First-principles data

At the r²SCAN level, the (0001) surface of MgRhF6 in R-3 (ending in 3 F over Rh) shows a work function φ of 8.9 eV.
According to PBE0, La on Hf's site next to W on Hf's site in HfZrO4 in Pc (an ordered alloy) (remark: some electrons of La_Hf–W_Hf(-4) may be the host's own) has a metastable charge-state transition level (-3/-4) referenced to the VBM of 5.41 eV.
At the HSE06 level, the ZnMoF5(001) surface in C2/c (terminated by half a plane of ZnF, with F beneath, from the bulk band edges) shows a conduction band minimum below the vacuum level of 4.4 eV.
According to r²SCAN+rVV10, the CdSb2(010) surface in Pna21 (Sb-terminated, with Cd beneath) has a surface energy σ of 0.6 J/m2.
At the r²SCAN level, the Mg5In6Sn(011) surface in Immm (terminated by half a plane of Sn, with In beneath) shows an outward relaxation of surface Sn atoms relative to the slab center of -0.21 Å.
According to r²SCAN with HSE06 band edges, Sb on Te's site in MgTeO4 in P2/c (in equilibrium with the phases into which the crystal would decompose) (remark: further charges may be stable) has a defect formation energy E^f for a mid-gap Fermi level of 1.43 eV.
According to HSE06, the stannite CuZn2InS4(110) surface in I-42m (CuInS2-terminated, with S beneath, from the bulk band edges) has a conduction band minimum below the vacuum level of 3.9 eV.
At the r²SCAN with HSE06 band edges level, a N dopant on an O site (NO) in KTP-type KSnO(PO4) (lattice site 4a (0.01 0.49 0.42), growth environment most favourable for its incorporation) shows a formation energy at the VBM for charge state +2 of 0.49 eV, a formation energy at the VBM for charge state +1 of 1.56 eV, a formation energy at the VBM for charge state 0 of 2.96 eV and a formation energy at the VBM for charge state -1 of 5.59 eV.
According to r²SCAN+rVV10 with HSE06 band edges, H in an interstitial position (H_i) in sulvanite-type copper vanadium telluride has a N_unpaired (q = +1) of 0.00, a N_unpaired (q = 0) of 1 and a N_unpaired (q = -1) of 0.00.
According to HSE06, a Se self-interstitial (Se_i) in SrIn2Se4 in Fddd has a charge-state transition level (+2/0) referenced to the VBM of 0.68 eV, a charge-state transition level (+2/0) under the CBM of 1.87 eV, a charge-state transition level (0/-2) referenced to the VBM of 1.86 eV and a charge-state transition level (0/-2) under the CBM of 0.69 eV.
At the HSE06 level, Na migration by the vacancy mechanism in ZnO (wurtzite, on Zn's site, paired with a vacancy of Zn, charge -3) (remark: The guest and the vacancy have formal charges of one sign, so they may repel, and be kept together only by the definition; this method missed its lab check) shows a migration energy barrier Em within the (0 0 1) plane of 1.25 eV.
At the r²SCAN+U level, the BaFe2(SeO3)4(001) surface in P2/c (terminated by O (out of SeO), with half a plane of Ba, Se (out of SeO) and O beneath) shows an occupied surface-state level above the bulk VBM of 0.59 eV, a depth of empty surface states below the conduction band minimum of 0.12 eV and an isotropic part of the surface stress tensor (positive for tension) of 0.5 N/m.